DFT results

At the r2SCAN+rVV10 level, BaGa<sub>2</sub>Te<sub>2</sub>Se<sub>2</sub> [Cccm] shows a C44 of 11.0 GPa, a C55 of 18.4 GPa and a C66 of 18.0 GPa.
At the r2SCAN+rVV10 level, Y<sub>4</sub>Sb<sub>3</sub>Te [Pmmm] shows a C11 of 119 GPa, a C12 of 18.0 GPa, a C13 of 62.6 GPa, a C22 of 166 GPa, a C23 of 17.9 GPa and a C33 of 118 GPa.
At the r²SCAN level, Ca<sub>2</sub>Pd<sub>4</sub>GaSi<sub>3</sub> [P-4m2] shows a C11 of 161 GPa, a C12 of 64.0 GPa, a C13 of 102 GPa, a C33 of 155 GPa, a C44 of 41.7 GPa and a C66 of 26.9 GPa.
According to r2SCAN+rVV10, C<sub>9</sub>H<sub>6</sub>Cu<sub>3</sub>O<sub>9</sub> [P2<sub>1</sub>/m] has a C44 of 45.2 GPa, a C55 of 29.6 GPa, a C66 of 10.2 GPa, a C15 of 13.1 GPa, a C25 of 3.5 GPa and a C35 of 51.2 GPa.
According to r²SCAN, Sr<sub>3</sub>Zn<sub>2</sub>Ge<sub>2</sub> [C2/m] has a C44 of 29.1 GPa, a C55 of 24.6 GPa, a C66 of 25.7 GPa, a C15 of 11.7 GPa, a C25 of -2.8 GPa and a C35 of 10.6 GPa.
According to r²SCAN, SrNiSi<sub>2</sub> [Cmcm] has a C44 of 76.9 GPa, a C55 of 47.7 GPa and a C66 of 66.6 GPa.
At the r²SCAN level, KBa<sub>2</sub>P<sub>5</sub>O<sub>15</sub> [Pc] shows a C46 of 3.5 GPa.
At the r²SCAN level, BaSe<sub>2</sub>O<sub>5</sub> [P2<sub>1</sub>/c] shows a C44 of 18.3 GPa, a C55 of 18.6 GPa, a C66 of 17.2 GPa, a C15 of -1.6 GPa, a C25 of 7.1 GPa and a C35 of -0.7 GPa.
According to r²SCAN, Ni<sub>3</sub>Cu<sub>2</sub> [R-3m] has a C11 of 340 GPa, a C12 of 134 GPa, a C13 of 112 GPa, a C33 of 353 GPa, a C44 of 70.4 GPa and a C14 of -36.7 GPa.
At the r²SCAN level, Zn3TeO6 [C2/c] shows a C46 of 5.8 GPa.
At the r2SCAN+rVV10 level, C<sub>6</sub>H<sub>18</sub>Cl<sub>2</sub>N<sub>2</sub>O<sub>2</sub> [P-1] shows a C45 of -3.7 GPa, a C46 of -3.0 GPa and a C56 of 0.7 GPa.
At the r2SCAN+rVV10 level, Cs<sub>2</sub>Y<sub>2</sub>PuS<sub>6</sub> [C2/m] shows a C44 of 15.9 GPa, a C55 of 14.9 GPa, a C66 of 27.4 GPa, a C15 of -6.5 GPa, a C25 of 6.3 GPa and a C35 of -0.4 GPa.
According to r²SCAN, ZnNbF<sub>6</sub> [P-1] has a C11 of 32.3 GPa, a C12 of -4.9 GPa, a C13 of 17.8 GPa, a C22 of 41.2 GPa, a C23 of 24.5 GPa and a C33 of 78.0 GPa.
According to r²SCAN, Cu8Ge3 [C2/m] has a C11 of 215 GPa, a C12 of 113 GPa, a C13 of 103 GPa, a C22 of 185 GPa, a C23 of 111 GPa and a C33 of 178 GPa.
According to r2SCAN+rVV10, C14H10Cl4 [P21] has a C11 of 15.3 GPa, a C12 of 10.7 GPa, a C13 of 7.3 GPa, a C22 of 15.4 GPa, a C23 of 7.1 GPa and a C33 of 16.1 GPa.
According to r²SCAN, Sc2SbSe [Pmmn] has a C44 of 64.8 GPa, a C55 of 41.2 GPa and a C66 of 62.0 GPa.
At the r2SCAN+U+rVV10 level, CoMn5O12 [C2/m] shows a C46 of 5.3 GPa.
According to r2SCAN+rVV10, La<sub>6</sub>Sb<sub>5</sub>As [C2/m] has a C11 of 103 GPa, a C12 of 30.6 GPa, a C13 of 43.6 GPa, a C22 of 103 GPa, a C23 of 43.6 GPa and a C33 of 89.6 GPa.
According to r²SCAN, Sr2Pd3PtGa4 [P-4m2] has a C11 of 128 GPa, a C12 of 54.8 GPa, a C13 of 84.3 GPa, a C33 of 110 GPa, a C44 of 32.0 GPa and a C66 of 3.3 GPa.
At the r²SCAN level, Y<sub>2</sub>ScAlN [P4/mmm] shows a C11 of 204 GPa, a C12 of 32.9 GPa, a C13 of 56.5 GPa, a C33 of 191 GPa, a C44 of 80.8 GPa and a C66 of 63.3 GPa.
According to r²SCAN, Ag<sub>3</sub>Zn<sub>2</sub>Al<sub>2</sub> [P-1] has a C45 of -0.3 GPa, a C46 of -0.8 GPa and a C56 of 1.4 GPa.
At the r2SCAN+rVV10 level, InCrTe<sub>2</sub> [P-3m1] shows a C11 of 73.1 GPa, a C12 of 33.6 GPa, a C13 of 28.1 GPa, a C33 of 57.8 GPa, a C44 of 23.7 GPa and a C14 of -5.8 GPa.
At the r²SCAN level, TaIr<sub>2</sub> [Cmmm] shows a C44 of 80.1 GPa, a C55 of 205 GPa and a C66 of 233 GPa.
At the r²SCAN level, LaPtAuGa<sub>2</sub> [P4/nmm] shows a C11 of 169 GPa, a C12 of 68.5 GPa, a C13 of 101 GPa, a C33 of 162 GPa, a C44 of 39.2 GPa and a C66 of 10.2 GPa.